Computed values

(30-31)[1-210] symmetric tilt GB in hcp Zr by r2SCAN + Landauer transport (remark: this method missed its lab check; a lower structure may exist; may depend on the cell's size) => Sharvin-corrected specific resistance 2.14 fΩ m², mean electron reflection probability 50.8 %, ballistic Landauer conductance per unit area 0.2369 ×10¹⁵ S/m²
Σ17 (530)[001] symmetric tilt grain boundary in bcc W by PBEsol + SOC + Landauer transport (remark: the same calculation in r2SCAN missed its lab check) => Sharvin-corrected specific resistance 1.63 fΩ m², mean electron reflection probability 56.1 %, ballistic Landauer conductance per unit area 0.3441 ×10¹⁵ S/m²
C11b MoSi2 (7 -5 10)/(3 -1 22) 64° asymmetric grain boundary by r2SCAN + Landauer transport (remark: this method missed its lab check on pure metals' clean boundaries; sensitive to the cell, as the crystal has few channels) => Sharvin-corrected specific resistance 19.4 fΩ m², mean probability of electron backscattering into the (7 -5 10) grain for incidence from that grain 71.1 %, mean probability of electron backscattering into the (3 -1 22) grain for incidence from that grain 72.1 %, ballistic Landauer conductance per unit area 0.03687 ×10¹⁵ S/m²
Σ5 (310)[001] symmetric tilt grain boundary in bcc Ta by LAK + Landauer transport (remark: the same calculation in r2SCAN missed its lab check) => Sharvin-corrected specific resistance 1.43 fΩ m², mean electron reflection probability 70.6 %, ballistic Landauer conductance per unit area 0.4925 ×10¹⁵ S/m²
CsCl-type RhAl(110) / about 10 Å of melt-quenched TaN / CsCl-type RhAl(110) junction, ground state among 3 small samples only, first-named layer at the bottom, close-packed rows parallel across the stack by r2SCAN + Landauer transport (remark: this method missed its lab check on sharp joins of pure metals; a learned potential made the glass) => Sharvin-corrected specific resistance 10.5 fΩ m², mean electron reflection probability 81.4 %, ballistic Landauer conductance per unit area 0.07729 ×10¹⁵ S/m²
Σ53 (6-41)[11-2] symmetric tilt grain boundary in CsCl-type IrAl by PBEsol + SOC + Landauer transport (remark: the same calculation in r2SCAN missed its lab check on pure metals' clean boundaries; may not be converged) => Sharvin-corrected specific resistance 8.03 fΩ m², mean electron reflection probability 71.2 %, ballistic Landauer conductance per unit area 0.08867 ×10¹⁵ S/m²
Σ21 (541)[-111] symmetric tilt grain boundary in fcc Ag by LAK + Landauer transport (remark: the same calculation in r2SCAN missed its lab check) => Sharvin-corrected specific resistance 0.0996 fΩ m², mean electron reflection probability 8.22 %, ballistic Landauer conductance per unit area 0.8257 ×10¹⁵ S/m²
CsCl-type RuSi(110) / 4 atomic planes of hcp Ru(0001) / CsCl-type RuSi(110) junction, bottom-to-top order, commensurate at 8:15:8 surface unit cells, ≤1.1% strain, close-packed directions aligned by LAK + Landauer transport (remark: the same calculation in r2SCAN missed its lab check on sharp joins of pure metals; an idealized interface) => Sharvin-corrected specific resistance 7.63 fΩ m², mean electron reflection probability 76.6 %, ballistic Landauer conductance per unit area 0.1004 ×10¹⁵ S/m²
fcc Cu(111) / Zr-terminated P6/mmm Zr4Al3(10-10) junction, stack order bottom → top, 15:3 coincidence-lattice match, strained by at most 2.5%, twist angle 16° between consecutive crystals' close-packed rows by PBEsol + Landauer transport (remark: the same calculation in r2SCAN missed its lab check on sharp joins of pure metals; an idealized interface) => Sharvin-corrected specific resistance 2.50 fΩ m², electron reflection coefficient R (mean), bottom Cu side incidence 78.9 %, mean electron reflection probability, upper Zr4Al3 side 38.7 %, ballistic Landauer conductance per unit area 0.2350 ×10¹⁵ S/m²
the Σ37 (743)[-111] symmetric tilt grain boundary in CsCl-type NiAl by LAK + Landauer transport (remark: the same calculation in r2SCAN missed its lab check on pure metals' clean boundaries; a lower structure may exist; may depend on the cell's size) => Sharvin-corrected specific resistance 0.462 fΩ m², mean electron reflection probability 32.5 %, ballistic Landauer conductance per unit area 0.7049 ×10¹⁵ S/m²
C54 TiSi2(001) / C11b WSi2(110) junction, listed from the bottom up, strained by up to 2.7%, close-packed rows parallel, with a the shortest axis and c the longest by PBEsol + Landauer transport (remark: the same calculation in r2SCAN missed its lab check on sharp joins of pure metals; an idealized interface; sensitive to the cell, as the crystal has few channels) => Sharvin-corrected specific resistance 8.42 fΩ m², avg. electron reflectance as seen from the bottom TiSi2 side 85.9 %, mean electron reflection probability, upper WSi2 side 46.3 %, ballistic Landauer conductance per unit area 0.07846 ×10¹⁵ S/m²
(11-25) twin grain boundary in WC-structured MoP by LAK + Landauer transport (remark: the same calculation in r2SCAN missed its lab check on pure metals' clean boundaries) => Sharvin-corrected specific resistance 1.89 fΩ m², mean electron reflection probability 57.4 %, ballistic Landauer conductance per unit area 0.3041 ×10¹⁵ S/m²
BCC W(110)/FCC Cu(111) contact with 7 × 10¹⁴ atoms/cm² of interfacial fluorine, stack order bottom → top, 14:18 coincidence-lattice match, strained by at most 1.3%, twist angle 6° between consecutive crystals' close-packed rows by r2SCAN + Landauer transport (remark: this method missed its lab check on sharp joins of pure metals; an idealized interface; a lower structure may exist) => Sharvin-corrected specific resistance 2.19 fΩ m², electron reflection coefficient R (mean), bottom W side incidence 61.9 %, mean reflection coefficient for electrons arriving from the top Cu layer 72.5 %, ballistic Landauer conductance per unit area 0.3066 ×10¹⁵ S/m²
C54 TiSi2 (110) twin boundary, a < b < c setting by r2SCAN + Landauer transport (remark: this method missed its lab check on pure metals' clean boundaries; a lower structure may exist) => Sharvin-corrected specific resistance 1.83 fΩ m², mean electron reflection probability 54.5 %, ballistic Landauer conductance per unit area 0.2982 ×10¹⁵ S/m²
the Σ57 (445)[1-10] symmetric tilt grain boundary in bcc Mo by PBEsol + Landauer transport (remark: the same calculation in r2SCAN missed its lab check) => Sharvin-corrected specific resistance 0.696 fΩ m², mean electron reflection probability 46.5 %, ballistic Landauer conductance per unit area 0.6682 ×10¹⁵ S/m²
[010]-tilt symmetric (101) grain boundary in WSi2 (C11b structure) by LAK + Landauer transport (remark: the same calculation in r2SCAN missed its lab check on pure metals' clean boundaries; sensitive to the cell, as the crystal has few channels) => Sharvin-corrected specific resistance 3.56 fΩ m², mean electron reflection probability 33.3 %, ballistic Landauer conductance per unit area 0.09360 ×10¹⁵ S/m²
(32-52) boundary between twin-related grains of close-packed hexagonal Hf by PBEsol + Landauer transport (remark: the same calculation in r2SCAN missed its lab check; a lower structure may exist; may depend on the cell's size) => Sharvin-corrected specific resistance 2.37 fΩ m², mean electron reflection probability 55.6 %, ballistic Landauer conductance per unit area 0.2346 ×10¹⁵ S/m²
(22-43) twin grain boundary in WC-structured TaN by LDA + Landauer transport (remark: the same calculation in r2SCAN missed its lab check on pure metals' clean boundaries; sensitive to the cell, as the crystal has few channels; its magnetic state is unsure) => Sharvin-corrected specific resistance 60.6 fΩ m², mean electron reflection probability 72.1 %, ballistic Landauer conductance per unit area 0.01189 ×10¹⁵ S/m²
the asymmetric 40.5° grain boundary (5 -14 3)/(-5 -13 6) (Σ23) in CsCl-type OsAl by LAK + Landauer transport (remark: the same calculation in r2SCAN missed its lab check on pure metals' clean boundaries; a lower structure may exist; a form of nearly equal energy has another resistance) => Sharvin-corrected specific resistance 1.51 fΩ m², mean probability of electron backscattering into the (5 -14 3) grain for incidence from that grain 66.2 %, mean probability of electron backscattering into the (-5 -13 6) grain for incidence from that grain 66.8 %, ballistic Landauer conductance per unit area 0.4418 ×10¹⁵ S/m²
fcc Ir(111) / one sheet of h-BN / fcc Ir(111) junction, listed from the bottom up, matched at 13:16:13 surface cells, strained by up to 1.2%, each crystal's close-packed rows turned from the last one's by 14° then 14°, the two leads twinned, taking the sheet's zigzag rows by PBEsol + SOC + Landauer transport (remark: the same calculation in r2SCAN missed its lab check on sharp joins of pure metals; an idealized interface) => Sharvin-corrected specific resistance 5.88 fΩ m², mean electron reflection probability 91.3 %, ballistic Landauer conductance per unit area 0.1552 ×10¹⁵ S/m²
the (50-52)[1-210] symmetric tilt grain boundary in hcp Ru by LAK + Landauer transport (remark: the same calculation in r2SCAN missed its lab check) => Sharvin-corrected specific resistance 0.766 fΩ m², mean electron reflection probability 53.1 %, ballistic Landauer conductance per unit area 0.6932 ×10¹⁵ S/m²
the bcc Nb(110) / hcp Ru(0001) junction, listed from the bottom up, matched at 9:11 surface cells, strained by up to 0.1%, each crystal's close-packed rows turned from the last one's by 5° by LAK + Landauer transport (remark: the same calculation in r2SCAN missed its lab check; an idealized interface) => Sharvin-corrected specific resistance 0.734 fΩ m², electron reflection coefficient R (mean), bottom Nb side incidence 58.3 %, mean reflection coefficient for electrons arriving from the top Ru layer 54.6 %, ballistic Landauer conductance per unit area 0.7694 ×10¹⁵ S/m²
the asymmetric 52.2° grain boundary (5 -11 3)/(-5 -9 7) (Σ31) in fcc Ir by LAK + Landauer transport (remark: the same calculation in r2SCAN missed its lab check) => Sharvin-corrected specific resistance 0.609 fΩ m², mean probability of electron backscattering into the (5 -11 3) grain for incidence from that grain 55.3 %, mean probability of electron backscattering into the (-5 -9 7) grain for incidence from that grain 53.3 %, ballistic Landauer conductance per unit area 0.8921 ×10¹⁵ S/m²
asymmetric 38.8° grain boundary (-8 -11 10)/(16 -5 -2) (Σ95) in CsCl-type RuAl by r2SCAN + Landauer transport (remark: this method missed its lab check on pure metals' clean boundaries; a form of nearly equal energy has another resistance) => Sharvin-corrected specific resistance 1.53 fΩ m², mean probability of electron backscattering into the (-8 -11 10) grain for incidence from that grain 68.1 %, mean probability of electron backscattering into the (16 -5 -2) grain for incidence from that grain 66.4 %, ballistic Landauer conductance per unit area 0.4408 ×10¹⁵ S/m²
asymmetrical tilt boundary (0 1 -1)/(-5 8 -3) in face-centered cubic rhodium, tilt axis [111], misorientation 38.2° by LAK + Landauer transport (remark: the same calculation in r2SCAN missed its lab check; a form of nearly equal energy has another resistance) => Sharvin-corrected specific resistance 0.482 fΩ m², mean probability of electron backscattering into the (0 1 -1) grain for incidence from that grain 53.1 %, mean probability of electron backscattering into the (-5 8 -3) grain for incidence from that grain 52.8 %, ballistic Landauer conductance per unit area 1.099 ×10¹⁵ S/m²
the C11b MoSi2(110) / 11 atomic planes of Ta-terminated rock-salt TaN(111) / C11b MoSi2(110) junction, listed from the bottom up, matched at 3:7:3 surface cells, strained by up to 3.3%, each crystal's close-packed rows turned from the last one's by 19° then 19° by PBEsol + Landauer transport (remark: the same calculation in r2SCAN missed its lab check on sharp joins of pure metals; an idealized interface; sensitive to the cell, as the crystal has few channels; a lower structure may exist) => Sharvin-corrected specific resistance 12.7 fΩ m², mean electron reflection probability 61.1 %, ballistic Landauer conductance per unit area 0.04820 ×10¹⁵ S/m²
the Al-terminated θ-CuAl2(110) / 11.5 F atoms per nm² / Al2-terminated θ-CuAl2(110) junction, listed from the bottom up, close-packed rows parallel by PBEsol + Landauer transport (remark: the same calculation in r2SCAN missed its lab check on sharp joins of pure metals; an idealized interface; may not be converged; a lower structure may exist) => Sharvin-corrected specific resistance 8.83 fΩ m², mean electron reflection probability 89.1 %, ballistic Landauer conductance per unit area 0.1009 ×10¹⁵ S/m²
RuSi(110)/F/RuSi(110) sandwich (CsCl-type RuSi, 6.7 F atoms per nm²), stacking from bottom to top, close-packed rows parallel by r2SCAN + Landauer transport (remark: this method missed its lab check on sharp joins of pure metals; an idealized interface; a lower structure may exist) => Sharvin-corrected specific resistance 6.95 fΩ m², mean electron reflection probability 74.7 %, ballistic Landauer conductance per unit area 0.1075 ×10¹⁵ S/m²
Σ67 (972)[-111] symmetric tilt grain boundary in fcc Cu by PBEsol + Landauer transport (remark: the same calculation in r2SCAN missed its lab check) => Sharvin-corrected specific resistance 0.129 fΩ m², mean electron reflection probability 13.0 %, ballistic Landauer conductance per unit area 1.011 ×10¹⁵ S/m²
fcc Cu(111) / Os2Al3-type Os2Al3(110) junction, stack order bottom → top, 12:2 coincidence-lattice match, strained by at most 2.3%, twist angle 12° between consecutive crystals' close-packed rows by r2SCAN + Landauer transport (remark: this method missed its lab check on sharp joins of pure metals; an idealized interface) => Sharvin-corrected specific resistance 2.54 fΩ m², electron reflection coefficient R (mean), bottom Cu side incidence 77.0 %, mean electron reflection probability, upper Os2Al3 side 53.4 %, ballistic Landauer conductance per unit area 0.2563 ×10¹⁵ S/m²
FCC Cu(111)/HCP Ru(0001) heterointerface containing chlorine at an areal density of 6.8 atoms/nm², stack order bottom → top, 13:12 coincidence-lattice match, strained by at most 1.4%, twist angle 16° between consecutive crystals' close-packed rows by r2SCAN + Landauer transport (remark: this method missed its lab check on sharp joins of pure metals; an idealized interface) => Sharvin-corrected specific resistance 2.70 fΩ m², electron reflection coefficient R (mean), bottom Cu side incidence 73.8 %, mean reflection coefficient for electrons arriving from the top Ru layer 83.2 %, ballistic Landauer conductance per unit area 0.2911 ×10¹⁵ S/m²
Si-terminated fluorite CoSi2(111) / 7 atomic planes of Ta-terminated rock-salt TaN(111) / Si-terminated fluorite CoSi2(111) junction, layers given from bottom to top, coincidence supercell of 9:13:9 surface cells, strain ≤ 0.4%, close-packed directions rotated by 14° then 14° from one crystal to the next, both leads in the same orientation by PBEsol + Landauer transport (remark: the same calculation in r2SCAN missed its lab check on sharp joins of pure metals; an idealized interface; a lower structure may exist) => Sharvin-corrected specific resistance 5.43 fΩ m², mean electron reflection probability 82.0 %, ballistic Landauer conductance per unit area 0.1510 ×10¹⁵ S/m²